With DFT-PBEsol, we obtain for Hg4Zn2Se3Te2S (Cm, no. 8) an excess enthalpy over a mechanical mixture of P3m1 Hg4Zn2Se3Te3 and P3m1 Hg4Zn2Se3S3 of 5.327 meV/atom.